Computed values

Task: estimate the PBE result for rhombohedral copper aluminium disulphide (CuAlS2) (space group R3m).
Answer: density 3.355 g/cm³, mean distance to the nearest neighbour 2.251 Å, lattice constant a 3.808 Å, lattice constant c 18.28 Å and mean distance from the Al site to its first shell of neighbours 2.178 Å
In the lab, CuAlS2 (chalcopyrite, I-42d) shows a density of 3.47 g/cm³.

Q: What does PBEsol give for AgCrTe2 (space group P-3m1)?
A: The density is 7.527 g/cm³, the mean distance to the nearest neighbour is 2.807 Å, the lattice constant a is 4.168 Å, the lattice constant c is 6.086 Å and the mean distance from the Ag site to its 8 nearest neighbours is 2.963 Å.

Q: What does PBEsol give for monoclinic ordered Sn0.5Si0.5O2 (space group C2)?
A: The density is 3.201 g/cm³, the mean distance to the nearest neighbour is 1.708 Å, the lattice constant a is 5.315 Å, the lattice constant b is 9.169 Å, the lattice constant c is 8.987 Å and the β of the conventional cell is 92.96 °.

Task: estimate the PBE result for tetragonal Nb2Se8I (space group I422).
Answer: density 5.033 g/cm³, mean distance to the nearest neighbour 2.537 Å, lattice constant a 9.796 Å, lattice constant c 12.99 Å and mean distance from the Nb site to its 8 nearest neighbours 2.676 Å
As measured, it has a = 9.515, c = 12.8 Å ((TaSe4)2I type, single crystal, X-ray diffraction).

Task: estimate the PBE result for cubic Sr2MgReSe6 (space group Fm-3m).
Answer: density 5.496 g/cm³, mean distance to the nearest neighbour 2.715 Å, lattice constant a 10.13 Å and mean distance from the Se site to its 2 nearest neighbours 2.532 Å

Q: What does LDA give for monoclinic AgSe (space group C2/c)?
A: The density is 7.726 g/cm³, the mean distance to the nearest neighbour is 2.527 Å, the lattice constant a is 6.432 Å, the lattice constant b is 4.106 Å, the lattice constant c is 6.412 Å and the β of the conventional cell is 108.5 °.

Task: estimate the PBEsol result for rhombohedral Li2NbVO6 (space group R3).
Answer: density 4.092 g/cm³, mean distance to the nearest neighbour 1.854 Å, lattice constant a 5.038 Å, lattice constant c 14.05 Å and mean distance from the V site to its 6 nearest neighbours 1.904 Å

Q: What does PBE give for monoclinic ordered Ge0.25Sn0.75O2 (space group C2/m)?
A: The density is 6.494 g/cm³, the mean distance to the nearest neighbour is 1.990 Å, the lattice constant a is 9.438 Å, the lattice constant b is 6.328 Å, the lattice constant c is 4.768 Å and the β of the conventional cell is 90.24 °.

Task: estimate the PBEsol result for Sr2ZrSnO6 (space group Pmm2).
Answer: density 5.794 g/cm³, mean distance to the nearest neighbour 2.185 Å, lattice constant a 4.107 Å, lattice constant b 8.155 Å, lattice constant c 4.117 Å and mean distance from the Sr site to its 4 nearest neighbours 2.812 Å

Q: What does PBEsol give for tetragonal PbLaV2O5 (space group P4/mmm)?
A: The density is 7.821 g/cm³, the mean distance to the nearest neighbour is 2.096 Å, the lattice constant a is 3.854 Å, the lattice constant c is 7.546 Å and the mean distance from the La site to its 8 nearest neighbours is 2.544 Å.

Q: What does PBE give for orthorhombic ScInAl2N4 (space group Ama2)?
A: The density is 4.366 g/cm³, the mean distance to the nearest neighbour is 1.961 Å, the lattice constant a is 6.639 Å, the lattice constant b is 6.697 Å and the lattice constant c is 9.229 Å.

Q: What does PBE give for orthorhombic SrPbIr2O6 (space group Pmn2_1)?
A: The density is 10.13 g/cm³, the mean distance to the nearest neighbour is 2.124 Å, the lattice constant a is 7.935 Å, the lattice constant b is 5.701 Å, the lattice constant c is 5.617 Å and the mean distance from the Ir site to its 6 nearest neighbours is 2.053 Å.

Task: estimate the r2SCAN result for monoclinic Ge6S3SeTe2 (space group C2/m).
Answer: density 5.238 g/cm³, mean distance to the nearest neighbour 2.617 Å, lattice constant a 20.97 Å, lattice constant b 3.984 Å, lattice constant c 6.866 Å and β of the conventional cell 106.8 °

Q: What does r2SCAN give for orthorhombic ordered Ta0.5Nb0.5P (space group Pmm2) (ordered, space group Pmm2, 38% unlike pairs)?
A: The density is 8.800 g/cm³, the mean distance to the nearest neighbour is 2.532 Å, the lattice constant a is 3.327 Å, the lattice constant b is 3.332 Å and the lattice constant c is 22.86 Å.

Task: estimate the PBEsol result for Nb4FeS8 (space group F-43m).
Answer: density 4.721 g/cm³, mean distance to the nearest neighbour 2.345 Å, lattice constant a 9.873 Å and mean distance from the Nb site to its 6 nearest neighbours 2.501 Å

Q: What does PBE+D3(BJ) give for AlBAs2 (space group P-6m2)?
A: The density is 3.729 g/cm³, the mean distance to the nearest neighbour is 2.197 Å, the lattice constant a is 3.805 Å and the mean distance from the As site to its 3 nearest neighbours is 2.197 Å.